First-principles data

- the reaction CH3OH* → CH2OH* + H* on Ru(10-15) precovered with 1.8 (EtCp) per nm², 1.69 nm² cell: r2SCAN+rVV10//rev-vdW-DF2 (remark: the same calculation in rev-vdW-DF2 missed its lab check on clean surfaces' barriers; the clean surface's cell may differ in width) energy of the transition state less that on the clean surface, both relative to the gas 0.49 eV
- surface reaction SiH2Cl2(ads) → SiH2Cl(ads) + Cl(ads) on Co/Si-terminated CoSi(100) with 13.7 Si adatoms per nm², A = 1.17 nm²: r2SCAN+rVV10//rev-vdW-DF2 (remark: the same calculation in rev-vdW-DF2 missed its lab check on clean surfaces' barriers; the slab's lower magnetic state isn't used; it binds differently on the clean surface) energy of the transition state less that on the clean surface, both relative to the gas 1.74 eV
- reaction Ir(EtCp)(chd)* + H* → Ir(chd)* + EtCpH* on Ir(211) precovered with 5.5 H per nm², 1.82 nm² cell, EtCpH: 1-ethylcyclopentadiene, chd: 1,3-cyclohexadiene: optB88-vdW//rev-vdW-DF2 (remark: the same calculation in rev-vdW-DF2 missed its lab check on clean surfaces' barriers; the clean surface's cell may differ in width; the clean surface's value is doubtful) energy of the transition state less that on the clean surface, both relative to the gas 1.20 eV
- Al–N(CH3)2 bond scission in surface-bound Al(N(CH3)2)3, yielding Al(N(CH3)2)2* and N(CH3)2*, on Al/Ni-terminated NiAl(110) with a coadsorbed CO layer of 8.5 per nm², A = 1.64 nm²: r2SCAN+rVV10//rev-vdW-DF2 (remark: the same calculation in rev-vdW-DF2 missed its lab check on clean surfaces' barriers; the surface itself rearranges; it binds differently on the clean surface) energy of the transition state less that on the clean surface, both relative to the gas 2.36 eV
- H elimination from adsorbed SiH3CH3 to adsorbed SiH2CH3 on Si-terminated CoSi2(111) carrying 3.4 EtCp/nm², A = 1.49 nm²: optB88-vdW//rev-vdW-DF2 (remark: the same calculation in rev-vdW-DF2 missed its lab check on clean surfaces' barriers; the layer has a lower arrangement that the search missed; the barrier may be too high, as the path starts above the reactants' lowest state; the clean surface's cell may differ in width; it binds differently on the clean surface) energy of the transition state less that on the clean surface, both relative to the gas 0.81 eV
- reaction Ni(CH2CHCH2)(Cp)* → Ni(cyclo[CCHCHCHCH])(CH2CHCH2)* + H* on Ni/Si-terminated NiSi(111) precovered with 1.7 CH2CHCH2 per nm², A = 1.16 nm²: optB88-vdW//rev-vdW-DF2 (remark: the same calculation in rev-vdW-DF2 missed its lab check on clean surfaces' barriers; the barrier may be far too high, as the path may not begin at the reactant's lowest pose; it binds differently on the clean surface) energy of the transition state less that on the clean surface, both relative to the gas -0.09 eV
- the reaction WOCl4* → WOCl3* + Cl* on Si-terminated tetragonal WSi2(112) precovered with 3.2 N(CH3)2 per nm², 1.24 nm² cell: rev-vdW-DF2 (remark: this method missed its lab check on clean surfaces' barriers; the layer rearranges into a higher form than its reference, and a lower one may exist; the clean surface was searched harder than the layer; the clean surface's value is doubtful) energy of the transition state less that on the clean surface, both relative to the gas 0.84 eV
- reaction Pt(CH3)3(Cp)* → Pt(CH3)2(Cp)* + CH3* on Si-terminated PtSi(011) (axes b < a < c) precovered with 17.7 Pt per nm², A = 1.58 nm²: optB88-vdW//rev-vdW-DF2 (remark: the same calculation in rev-vdW-DF2 missed its lab check on clean surfaces' barriers; the barrier may be far too high, as the path may not begin at the reactant's lowest pose; it binds differently on the clean surface) energy of the transition state less that on the clean surface, both relative to the gas -0.50 eV